At the Boltzmann equation in PET-MAD, on a structure that the potential relaxed and DFT didn't level, tetragonal HgBeSi2As4 [I-4] (temperature: 300) shows an off-diagonal fraction κOD/κL at 300 K (phonon Boltzmann transport, MLFF) of 0.45 %, a τ_4ph⁻¹/τ_tot⁻¹ for heat-carrying phonons at T = 300 K (machine-learned potential, Boltzmann equation) of 12.9 %, a phonon MFP at 50% of cumulative κL at 300 K from the Boltzmann transport equation with an MLIP of 206.4 nm, a lattice contribution to the a-axis thermal conductivity at 300 K (MLFF + BTE) of 11.77 W m⁻¹ K⁻¹, a b-axis lattice thermal conductivity at 300 K (machine-learned interatomic potential, phonon BTE) of 11.77 W m⁻¹ K⁻¹ and a κL along c at 300 K (MLIP-BTE) of 9.80 W m⁻¹ K⁻¹.

According to Boltzmann equation in PET-MAD, on a structure that the potential relaxed and DFT didn't, orthorhombic InMg2SbN4 [Pmn2_1] (temperature: 300) has an off-diagonal fraction κOD/κL at 300 K (phonon Boltzmann transport, MLFF) of 0.25 %, a τ_4ph⁻¹/τ_tot⁻¹ for heat-carrying phonons at T = 300 K (machine-learned potential, Boltzmann equation) of 3.7 %, a phonon MFP at 50% of cumulative κL at 300 K from the Boltzmann transport equation with an MLIP of 324.5 nm, a lattice contribution to the a-axis thermal conductivity at 300 K (MLFF + BTE) of 59.54 W m⁻¹ K⁻¹, a b-axis lattice thermal conductivity at 300 K (machine-learned interatomic potential, phonon BTE) of 37.34 W m⁻¹ K⁻¹ and a κL along c at 300 K (MLIP-BTE) of 47.68 W m⁻¹ K⁻¹.

According to Boltzmann equation in PET-OMat, on a structure that the potential relaxed and DFT didn't, orthorhombic CuLa2RbS4 [Cmcm] (temperature: 300) has an off-diagonal fraction κOD/κL at 300 K (phonon Boltzmann transport, MLFF) of 11.30 %, a τ_4ph⁻¹/τ_tot⁻¹ for heat-carrying phonons at T = 300 K (machine-learned potential, Boltzmann equation) of 14.3 %, a phonon MFP at 50% of cumulative κL at 300 K from the Boltzmann transport equation with an MLIP of 24.7 nm, a lattice contribution to the a-axis thermal conductivity at 300 K (MLFF + BTE) of 2.04 W m⁻¹ K⁻¹, a b-axis lattice thermal conductivity at 300 K (machine-learned interatomic potential, phonon BTE) of 1.21 W m⁻¹ K⁻¹ and a κL along c at 300 K (MLIP-BTE) of 1.26 W m⁻¹ K⁻¹.

According to Boltzmann equation in PET-MAD, on a structure that the potential relaxed and DFT didn't, MgRh2O4 [Fd-3m] (temperature: 300, grain: 50) has an off-diagonal fraction κOD/κL at 300 K (phonon Boltzmann transport, MLFF) of 1.03 %, a τ_4ph⁻¹/τ_tot⁻¹ for heat-carrying phonons at T = 300 K (machine-learned potential, Boltzmann equation) of 3.0 %, a phonon MFP at 50% of cumulative κL at 300 K from the Boltzmann transport equation with an MLIP of 175.9 nm, a lattice contribution to the a-axis thermal conductivity at 300 K (MLFF + BTE) of 52.43 W m⁻¹ K⁻¹, a b-axis lattice thermal conductivity at 300 K (machine-learned interatomic potential, phonon BTE) of 52.43 W m⁻¹ K⁻¹ and a κL along c at 300 K (MLIP-BTE) of 52.43 W m⁻¹ K⁻¹.

At the Boltzmann equation in PET-MAD, on a structure that the potential relaxed and DFT didn't level, dolomite-type CaSnB2O6 (temperature: 300) shows an off-diagonal fraction κOD/κL at 300 K (phonon Boltzmann transport, MLFF) of 2.68 %, a τ_4ph⁻¹/τ_tot⁻¹ for heat-carrying phonons at T = 300 K (machine-learned potential, Boltzmann equation) of 4.4 %, a phonon MFP at 50% of cumulative κL at 300 K from the Boltzmann transport equation with an MLIP of 52.4 nm, a lattice contribution to the a-axis thermal conductivity at 300 K (MLFF + BTE) of 12.63 W m⁻¹ K⁻¹, a b-axis lattice thermal conductivity at 300 K (machine-learned interatomic potential, phonon BTE) of 12.63 W m⁻¹ K⁻¹ and a κL along c at 300 K (MLIP-BTE) of 7.89 W m⁻¹ K⁻¹.

At the Boltzmann equation in PET-MAD, on a structure that the potential relaxed and DFT didn't level, tetragonal ZnCd4Te5 [I-4] (temperature: 300) shows an off-diagonal fraction κOD/κL at 300 K (phonon Boltzmann transport, MLFF) of 2.59 %, a τ_4ph⁻¹/τ_tot⁻¹ for heat-carrying phonons at T = 300 K (machine-learned potential, Boltzmann equation) of 22.3 %, a phonon MFP at 50% of cumulative κL at 300 K from the Boltzmann transport equation with an MLIP of 167.3 nm, a lattice contribution to the a-axis thermal conductivity at 300 K (MLFF + BTE) of 4.61 W m⁻¹ K⁻¹, a b-axis lattice thermal conductivity at 300 K (machine-learned interatomic potential, phonon BTE) of 4.61 W m⁻¹ K⁻¹ and a κL along c at 300 K (MLIP-BTE) of 4.45 W m⁻¹ K⁻¹.

At the Boltzmann equation in PET-MAD, on a structure that the potential relaxed and DFT didn't level, MgGa2Te4 [I-4] (temperature: 300) shows an off-diagonal fraction κOD/κL at 300 K (phonon Boltzmann transport, MLFF) of 1.00 %, a τ_4ph⁻¹/τ_tot⁻¹ for heat-carrying phonons at T = 300 K (machine-learned potential, Boltzmann equation) of 8.0 %, a phonon MFP at 50% of cumulative κL at 300 K from the Boltzmann transport equation with an MLIP of 88.3 nm, a lattice contribution to the a-axis thermal conductivity at 300 K (MLFF + BTE) of 4.16 W m⁻¹ K⁻¹, a b-axis lattice thermal conductivity at 300 K (machine-learned interatomic potential, phonon BTE) of 4.16 W m⁻¹ K⁻¹ and a κL along c at 300 K (MLIP-BTE) of 5.90 W m⁻¹ K⁻¹.

According to Boltzmann equation in PET-MAD, on a structure that the potential relaxed and DFT didn't, Ag2W2O7 [P-1] (temperature: 300) has an off-diagonal fraction κOD/κL at 300 K (phonon Boltzmann transport, MLFF) of 33.00 %, a τ_4ph⁻¹/τ_tot⁻¹ for heat-carrying phonons at T = 300 K (machine-learned potential, Boltzmann equation) of 14.0 %, a phonon MFP at 50% of cumulative κL at 300 K from the Boltzmann transport equation with an MLIP of 4.0 nm, a lattice contribution to the a-axis thermal conductivity at 300 K (MLFF + BTE) of 1.16 W m⁻¹ K⁻¹, a b-axis lattice thermal conductivity at 300 K (machine-learned interatomic potential, phonon BTE) of 0.88 W m⁻¹ K⁻¹ and a κL along c at 300 K (MLIP-BTE) of 1.06 W m⁻¹ K⁻¹.

At the Boltzmann equation in PET-MAD, on a structure that the potential relaxed and DFT didn't level, monoclinic Zn2TeO5 [C2/c] (temperature: 300) shows an off-diagonal fraction κOD/κL at 300 K (phonon Boltzmann transport, MLFF) of 15.60 %, a τ_4ph⁻¹/τ_tot⁻¹ for heat-carrying phonons at T = 300 K (machine-learned potential, Boltzmann equation) of 16.0 %, a phonon MFP at 50% of cumulative κL at 300 K from the Boltzmann transport equation with an MLIP of 10.5 nm, a lattice contribution to the a-axis thermal conductivity at 300 K (MLFF + BTE) of 2.67 W m⁻¹ K⁻¹, a b-axis lattice thermal conductivity at 300 K (machine-learned interatomic potential, phonon BTE) of 2.37 W m⁻¹ K⁻¹ and a κL along c at 300 K (MLIP-BTE) of 3.70 W m⁻¹ K⁻¹.

At the Boltzmann equation in PET-OMat, on a structure that the potential relaxed and DFT didn't level, cubic Ni3TeO6 (trinickel tellurate) [Ia-3] (temperature: 300) shows an off-diagonal fraction κOD/κL at 300 K (phonon Boltzmann transport, MLFF) of 13.36 %, a τ_4ph⁻¹/τ_tot⁻¹ for heat-carrying phonons at T = 300 K (machine-learned potential, Boltzmann equation) of 4.1 %, a phonon MFP at 50% of cumulative κL at 300 K from the Boltzmann transport equation with an MLIP of 55.6 nm, a lattice contribution to the a-axis thermal conductivity at 300 K (MLFF + BTE) of 5.62 W m⁻¹ K⁻¹, a b-axis lattice thermal conductivity at 300 K (machine-learned interatomic potential, phonon BTE) of 5.62 W m⁻¹ K⁻¹ and a κL along c at 300 K (MLIP-BTE) of 5.62 W m⁻¹ K⁻¹.

According to Boltzmann equation in PET-MAD, on a structure that the potential relaxed and DFT didn't, monoclinic Sn2Be2AsP3 [C2] (temperature: 300) has an off-diagonal fraction κOD/κL at 300 K (phonon Boltzmann transport, MLFF) of 0.00 %, a τ_4ph⁻¹/τ_tot⁻¹ for heat-carrying phonons at T = 300 K (machine-learned potential, Boltzmann equation) of 6.0 %, a phonon MFP at 50% of cumulative κL at 300 K from the Boltzmann transport equation with an MLIP of 387.0 nm, a lattice contribution to the a-axis thermal conductivity at 300 K (MLFF + BTE) of 25.40 W m⁻¹ K⁻¹, a b-axis lattice thermal conductivity at 300 K (machine-learned interatomic potential, phonon BTE) of 25.18 W m⁻¹ K⁻¹ and a κL along c at 300 K (MLIP-BTE) of 25.52 W m⁻¹ K⁻¹.

At the Boltzmann equation in PET-MAD, on a structure that the potential relaxed and DFT didn't level, orthorhombic ZrBaTe3 [Pnma] (temperature: 300, grain: 20) shows an off-diagonal fraction κOD/κL at 300 K (phonon Boltzmann transport, MLFF) of 31.53 %, a τ_4ph⁻¹/τ_tot⁻¹ for heat-carrying phonons at T = 300 K (machine-learned potential, Boltzmann equation) of 11.6 %, a phonon MFP at 50% of cumulative κL at 300 K from the Boltzmann transport equation with an MLIP of 3.8 nm, a lattice contribution to the a-axis thermal conductivity at 300 K (MLFF + BTE) of 1.01 W m⁻¹ K⁻¹, a b-axis lattice thermal conductivity at 300 K (machine-learned interatomic potential, phonon BTE) of 1.18 W m⁻¹ K⁻¹ and a κL along c at 300 K (MLIP-BTE) of 0.80 W m⁻¹ K⁻¹.

At the Boltzmann equation in PET-MAD, on a structure that the potential relaxed and DFT didn't level, tetragonal In2AgAsS2 [I-4m2] (temperature: 300) shows an off-diagonal fraction κOD/κL at 300 K (phonon Boltzmann transport, MLFF) of 10.27 %, a τ_4ph⁻¹/τ_tot⁻¹ for heat-carrying phonons at T = 300 K (machine-learned potential, Boltzmann equation) of 36.8 %, a phonon MFP at 50% of cumulative κL at 300 K from the Boltzmann transport equation with an MLIP of 7.8 nm, a lattice contribution to the a-axis thermal conductivity at 300 K (MLFF + BTE) of 1.29 W m⁻¹ K⁻¹, a b-axis lattice thermal conductivity at 300 K (machine-learned interatomic potential, phonon BTE) of 1.29 W m⁻¹ K⁻¹ and a κL along c at 300 K (MLIP-BTE) of 0.49 W m⁻¹ K⁻¹.

At the Boltzmann equation in PET-MAD, on a structure that the potential relaxed and DFT didn't level, orthorhombic Cd4Ge2O10 [Imm2] (temperature: 300) shows an off-diagonal fraction κOD/κL at 300 K (phonon Boltzmann transport, MLFF) of 25.64 %, a τ_4ph⁻¹/τ_tot⁻¹ for heat-carrying phonons at T = 300 K (machine-learned potential, Boltzmann equation) of 29.7 %, a phonon MFP at 50% of cumulative κL at 300 K from the Boltzmann transport equation with an MLIP of 19.1 nm, a lattice contribution to the a-axis thermal conductivity at 300 K (MLFF + BTE) of 1.11 W m⁻¹ K⁻¹, a b-axis lattice thermal conductivity at 300 K (machine-learned interatomic potential, phonon BTE) of 0.84 W m⁻¹ K⁻¹ and a κL along c at 300 K (MLIP-BTE) of 1.16 W m⁻¹ K⁻¹.

According to Boltzmann equation in PET-OMat, on a structure that the potential relaxed and DFT didn't, rhombohedral CrAlO3 [R-3] (temperature: 300) has an off-diagonal fraction κOD/κL at 300 K (phonon Boltzmann transport, MLFF) of 1.50 %, a τ_4ph⁻¹/τ_tot⁻¹ for heat-carrying phonons at T = 300 K (machine-learned potential, Boltzmann equation) of 2.8 %, a phonon MFP at 50% of cumulative κL at 300 K from the Boltzmann transport equation with an MLIP of 56.0 nm, a lattice contribution to the a-axis thermal conductivity at 300 K (MLFF + BTE) of 26.19 W m⁻¹ K⁻¹, a b-axis lattice thermal conductivity at 300 K (machine-learned interatomic potential, phonon BTE) of 26.19 W m⁻¹ K⁻¹ and a κL along c at 300 K (MLIP-BTE) of 28.62 W m⁻¹ K⁻¹.

At the Boltzmann equation in PET-MAD, on a structure that the potential relaxed and DFT didn't level, farringtonite magnesium orthophosphate [P2_1/c] (temperature: 300) shows an off-diagonal fraction κOD/κL at 300 K (phonon Boltzmann transport, MLFF) of 5.24 %, a τ_4ph⁻¹/τ_tot⁻¹ for heat-carrying phonons at T = 300 K (machine-learned potential, Boltzmann equation) of 6.9 %, a phonon MFP at 50% of cumulative κL at 300 K from the Boltzmann transport equation with an MLIP of 23.3 nm, a lattice contribution to the a-axis thermal conductivity at 300 K (MLFF + BTE) of 9.26 W m⁻¹ K⁻¹, a b-axis lattice thermal conductivity at 300 K (machine-learned interatomic potential, phonon BTE) of 5.68 W m⁻¹ K⁻¹ and a κL along c at 300 K (MLIP-BTE) of 7.92 W m⁻¹ K⁻¹.

At the Boltzmann equation in PET-MAD, on a structure that the potential relaxed and DFT didn't level, monoclinic Sn3Ca2O8 [C2/m] (temperature: 300) shows an off-diagonal fraction κOD/κL at 300 K (phonon Boltzmann transport, MLFF) of 2.79 %, a τ_4ph⁻¹/τ_tot⁻¹ for heat-carrying phonons at T = 300 K (machine-learned potential, Boltzmann equation) of 2.7 %, a phonon MFP at 50% of cumulative κL at 300 K from the Boltzmann transport equation with an MLIP of 65.9 nm, a lattice contribution to the a-axis thermal conductivity at 300 K (MLFF + BTE) of 7.06 W m⁻¹ K⁻¹, a b-axis lattice thermal conductivity at 300 K (machine-learned interatomic potential, phonon BTE) of 11.61 W m⁻¹ K⁻¹ and a κL along c at 300 K (MLIP-BTE) of 11.60 W m⁻¹ K⁻¹.

According to Boltzmann equation in PET-MAD, on a structure that the potential relaxed and DFT didn't, cubic Sc2O3 (scandium sesquioxide) [Ia-3] (temperature: 300) has an off-diagonal fraction κOD/κL at 300 K (phonon Boltzmann transport, MLFF) of 9.42 %, a τ_4ph⁻¹/τ_tot⁻¹ for heat-carrying phonons at T = 300 K (machine-learned potential, Boltzmann equation) of 2.6 %, a phonon MFP at 50% of cumulative κL at 300 K from the Boltzmann transport equation with an MLIP of 72.5 nm, a lattice contribution to the a-axis thermal conductivity at 300 K (MLFF + BTE) of 12.63 W m⁻¹ K⁻¹, a b-axis lattice thermal conductivity at 300 K (machine-learned interatomic potential, phonon BTE) of 12.63 W m⁻¹ K⁻¹ and a κL along c at 300 K (MLIP-BTE) of 12.63 W m⁻¹ K⁻¹. In experiments on it, the thermal conductivity is 16.5 W/(m K) (bixbyite, 303 K, undoped) and the thermal conductivity is 16.5 W/(m K) (undoped).

At the Boltzmann equation in PET-MAD, on a structure that the potential relaxed and DFT didn't level, cubic Ca3N2 (tricalcium dinitride) [Ia-3] (temperature: 300, grain: 20) shows an off-diagonal fraction κOD/κL at 300 K (phonon Boltzmann transport, MLFF) of 15.14 %, a τ_4ph⁻¹/τ_tot⁻¹ for heat-carrying phonons at T = 300 K (machine-learned potential, Boltzmann equation) of 2.8 %, a phonon MFP at 50% of cumulative κL at 300 K from the Boltzmann transport equation with an MLIP of 43.4 nm, a lattice contribution to the a-axis thermal conductivity at 300 K (MLFF + BTE) of 5.45 W m⁻¹ K⁻¹, a b-axis lattice thermal conductivity at 300 K (machine-learned interatomic potential, phonon BTE) of 5.45 W m⁻¹ K⁻¹ and a κL along c at 300 K (MLIP-BTE) of 5.45 W m⁻¹ K⁻¹.

At the Boltzmann equation in PET-MAD, on a structure that the potential relaxed and DFT didn't level, NaGeHAs2O8 [Pc] (temperature: 300) shows an off-diagonal fraction κOD/κL at 300 K (phonon Boltzmann transport, MLFF) of 21.00 %, a τ_4ph⁻¹/τ_tot⁻¹ for heat-carrying phonons at T = 300 K (machine-learned potential, Boltzmann equation) of 16.0 %, a phonon MFP at 50% of cumulative κL at 300 K from the Boltzmann transport equation with an MLIP of 17.7 nm, a lattice contribution to the a-axis thermal conductivity at 300 K (MLFF + BTE) of 3.81 W m⁻¹ K⁻¹, a b-axis lattice thermal conductivity at 300 K (machine-learned interatomic potential, phonon BTE) of 2.06 W m⁻¹ K⁻¹ and a κL along c at 300 K (MLIP-BTE) of 2.63 W m⁻¹ K⁻¹.

At the Boltzmann equation in PET-MAD, on a structure that the potential relaxed and DFT didn't level, rhombohedral Ga4HgSb4Te [R3m] (temperature: 300) shows an off-diagonal fraction κOD/κL at 300 K (phonon Boltzmann transport, MLFF) of 2.27 %, a τ_4ph⁻¹/τ_tot⁻¹ for heat-carrying phonons at T = 300 K (machine-learned potential, Boltzmann equation) of 19.8 %, a phonon MFP at 50% of cumulative κL at 300 K from the Boltzmann transport equation with an MLIP of 37.5 nm, a lattice contribution to the a-axis thermal conductivity at 300 K (MLFF + BTE) of 5.36 W m⁻¹ K⁻¹, a b-axis lattice thermal conductivity at 300 K (machine-learned interatomic potential, phonon BTE) of 5.36 W m⁻¹ K⁻¹ and a κL along c at 300 K (MLIP-BTE) of 2.01 W m⁻¹ K⁻¹.

At the Boltzmann equation in PET-OMat, on a structure that the potential relaxed and DFT didn't level, ScCrO3 [Ibca] (temperature: 300) shows an off-diagonal fraction κOD/κL at 300 K (phonon Boltzmann transport, MLFF) of 5.20 %, a τ_4ph⁻¹/τ_tot⁻¹ for heat-carrying phonons at T = 300 K (machine-learned potential, Boltzmann equation) of 2.3 %, a phonon MFP at 50% of cumulative κL at 300 K from the Boltzmann transport equation with an MLIP of 84.3 nm, a lattice contribution to the a-axis thermal conductivity at 300 K (MLFF + BTE) of 14.64 W m⁻¹ K⁻¹, a b-axis lattice thermal conductivity at 300 K (machine-learned interatomic potential, phonon BTE) of 17.24 W m⁻¹ K⁻¹ and a κL along c at 300 K (MLIP-BTE) of 15.64 W m⁻¹ K⁻¹.

At the Boltzmann equation in PET-MAD, on a structure that the potential relaxed and DFT didn't level, tetragonal Ca3BN3 [P4/mmm] (temperature: 300) shows an off-diagonal fraction κOD/κL at 300 K (phonon Boltzmann transport, MLFF) of 2.27 %, a τ_4ph⁻¹/τ_tot⁻¹ for heat-carrying phonons at T = 300 K (machine-learned potential, Boltzmann equation) of 13.2 %, a phonon MFP at 50% of cumulative κL at 300 K from the Boltzmann transport equation with an MLIP of 18.8 nm, a lattice contribution to the a-axis thermal conductivity at 300 K (MLFF + BTE) of 12.61 W m⁻¹ K⁻¹, a b-axis lattice thermal conductivity at 300 K (machine-learned interatomic potential, phonon BTE) of 12.61 W m⁻¹ K⁻¹ and a κL along c at 300 K (MLIP-BTE) of 5.09 W m⁻¹ K⁻¹.

According to Boltzmann equation in PET-MAD, on a structure that the potential relaxed and DFT didn't, tetragonal ZnAg2SiTe4 [I-42m] (temperature: 300) has an off-diagonal fraction κOD/κL at 300 K (phonon Boltzmann transport, MLFF) of 4.30 %, a τ_4ph⁻¹/τ_tot⁻¹ for heat-carrying phonons at T = 300 K (machine-learned potential, Boltzmann equation) of 18.7 %, a phonon MFP at 50% of cumulative κL at 300 K from the Boltzmann transport equation with an MLIP of 49.0 nm, a lattice contribution to the a-axis thermal conductivity at 300 K (MLFF + BTE) of 2.11 W m⁻¹ K⁻¹, a b-axis lattice thermal conductivity at 300 K (machine-learned interatomic potential, phonon BTE) of 2.11 W m⁻¹ K⁻¹ and a κL along c at 300 K (MLIP-BTE) of 1.65 W m⁻¹ K⁻¹.

At the Boltzmann equation in PET-MAD, on a structure that the potential relaxed and DFT didn't level, MgGa2SiN4 [Pmn21] (temperature: 300) shows an off-diagonal fraction κOD/κL at 300 K (phonon Boltzmann transport, MLFF) of 0.23 %, a τ_4ph⁻¹/τ_tot⁻¹ for heat-carrying phonons at T = 300 K (machine-learned potential, Boltzmann equation) of 1.9 %, a phonon MFP at 50% of cumulative κL at 300 K from the Boltzmann transport equation with an MLIP of 350.0 nm, a lattice contribution to the a-axis thermal conductivity at 300 K (MLFF + BTE) of 77.90 W m⁻¹ K⁻¹, a b-axis lattice thermal conductivity at 300 K (machine-learned interatomic potential, phonon BTE) of 69.99 W m⁻¹ K⁻¹ and a κL along c at 300 K (MLIP-BTE) of 66.29 W m⁻¹ K⁻¹.

According to Boltzmann equation in PET-MAD, on a structure that the potential relaxed and DFT didn't, rhombohedral InGeSe [R-3m] (temperature: 300, grain: 20) has an off-diagonal fraction κOD/κL at 300 K (phonon Boltzmann transport, MLFF) of 0.37 %, a τ_4ph⁻¹/τ_tot⁻¹ for heat-carrying phonons at T = 300 K (machine-learned potential, Boltzmann equation) of 12.8 %, a phonon MFP at 50% of cumulative κL at 300 K from the Boltzmann transport equation with an MLIP of 84.2 nm, a lattice contribution to the a-axis thermal conductivity at 300 K (MLFF + BTE) of 16.30 W m⁻¹ K⁻¹, a b-axis lattice thermal conductivity at 300 K (machine-learned interatomic potential, phonon BTE) of 16.30 W m⁻¹ K⁻¹ and a κL along c at 300 K (MLIP-BTE) of 1.55 W m⁻¹ K⁻¹.

At the Boltzmann equation in PET-MAD, on a structure that the potential relaxed and DFT didn't level, hexagonal AlScCO [P6_3mc] (temperature: 300) shows an off-diagonal fraction κOD/κL at 300 K (phonon Boltzmann transport, MLFF) of 0.64 %, a τ_4ph⁻¹/τ_tot⁻¹ for heat-carrying phonons at T = 300 K (machine-learned potential, Boltzmann equation) of 3.2 %, a phonon MFP at 50% of cumulative κL at 300 K from the Boltzmann transport equation with an MLIP of 52.6 nm, a lattice contribution to the a-axis thermal conductivity at 300 K (MLFF + BTE) of 27.10 W m⁻¹ K⁻¹, a b-axis lattice thermal conductivity at 300 K (machine-learned interatomic potential, phonon BTE) of 27.10 W m⁻¹ K⁻¹ and a κL along c at 300 K (MLIP-BTE) of 22.55 W m⁻¹ K⁻¹.

According to Boltzmann equation in PET-MAD, on a structure that the potential relaxed and DFT didn't, hexagonal HfRb2Si3O9 [P6_3/m] (temperature: 300) has an off-diagonal fraction κOD/κL at 300 K (phonon Boltzmann transport, MLFF) of 36.11 %, a τ_4ph⁻¹/τ_tot⁻¹ for heat-carrying phonons at T = 300 K (machine-learned potential, Boltzmann equation) of 21.0 %, a phonon MFP at 50% of cumulative κL at 300 K from the Boltzmann transport equation with an MLIP of 2.5 nm, a lattice contribution to the a-axis thermal conductivity at 300 K (MLFF + BTE) of 0.91 W m⁻¹ K⁻¹, a b-axis lattice thermal conductivity at 300 K (machine-learned interatomic potential, phonon BTE) of 0.91 W m⁻¹ K⁻¹ and a κL along c at 300 K (MLIP-BTE) of 1.07 W m⁻¹ K⁻¹.

According to Boltzmann equation in PET-MAD, on a structure that the potential relaxed and DFT didn't, orthorhombic SnHfO4 [Cmmm] (temperature: 300) has an off-diagonal fraction κOD/κL at 300 K (phonon Boltzmann transport, MLFF) of 0.66 %, a τ_4ph⁻¹/τ_tot⁻¹ for heat-carrying phonons at T = 300 K (machine-learned potential, Boltzmann equation) of 3.5 %, a phonon MFP at 50% of cumulative κL at 300 K from the Boltzmann transport equation with an MLIP of 69.2 nm, a lattice contribution to the a-axis thermal conductivity at 300 K (MLFF + BTE) of 27.12 W m⁻¹ K⁻¹, a b-axis lattice thermal conductivity at 300 K (machine-learned interatomic potential, phonon BTE) of 25.32 W m⁻¹ K⁻¹ and a κL along c at 300 K (MLIP-BTE) of 44.21 W m⁻¹ K⁻¹.

At the Boltzmann equation in PET-MAD, on a structure that the potential relaxed and DFT didn't level, cubic BaSe (barium monoselenide) [Fm-3m] (temperature: 300) shows an off-diagonal fraction κOD/κL at 300 K (phonon Boltzmann transport, MLFF) of 0.41 %, a τ_4ph⁻¹/τ_tot⁻¹ for heat-carrying phonons at T = 300 K (machine-learned potential, Boltzmann equation) of 20.7 %, a phonon MFP at 50% of cumulative κL at 300 K from the Boltzmann transport equation with an MLIP of 42.8 nm, a lattice contribution to the a-axis thermal conductivity at 300 K (MLFF + BTE) of 8.88 W m⁻¹ K⁻¹, a b-axis lattice thermal conductivity at 300 K (machine-learned interatomic potential, phonon BTE) of 8.88 W m⁻¹ K⁻¹ and a κL along c at 300 K (MLIP-BTE) of 8.88 W m⁻¹ K⁻¹.

At the Boltzmann equation in PET-MAD, on a structure that the potential relaxed and DFT didn't level, rhombohedral ZnMgTeSe [R3m] (temperature: 300) shows an off-diagonal fraction κOD/κL at 300 K (phonon Boltzmann transport, MLFF) of 0.68 %, a τ_4ph⁻¹/τ_tot⁻¹ for heat-carrying phonons at T = 300 K (machine-learned potential, Boltzmann equation) of 15.7 %, a phonon MFP at 50% of cumulative κL at 300 K from the Boltzmann transport equation with an MLIP of 127.6 nm, a lattice contribution to the a-axis thermal conductivity at 300 K (MLFF + BTE) of 16.51 W m⁻¹ K⁻¹, a b-axis lattice thermal conductivity at 300 K (machine-learned interatomic potential, phonon BTE) of 16.51 W m⁻¹ K⁻¹ and a κL along c at 300 K (MLIP-BTE) of 13.42 W m⁻¹ K⁻¹.

At the Boltzmann equation in PET-MAD, on a structure that the potential relaxed and DFT didn't level, Al2SbAs [I-42d] (temperature: 300) shows an off-diagonal fraction κOD/κL at 300 K (phonon Boltzmann transport, MLFF) of 0.80 %, a τ_4ph⁻¹/τ_tot⁻¹ for heat-carrying phonons at T = 300 K (machine-learned potential, Boltzmann equation) of 16.5 %, a phonon MFP at 50% of cumulative κL at 300 K from the Boltzmann transport equation with an MLIP of 308.1 nm, a lattice contribution to the a-axis thermal conductivity at 300 K (MLFF + BTE) of 32.87 W m⁻¹ K⁻¹, a b-axis lattice thermal conductivity at 300 K (machine-learned interatomic potential, phonon BTE) of 32.87 W m⁻¹ K⁻¹ and a κL along c at 300 K (MLIP-BTE) of 30.73 W m⁻¹ K⁻¹.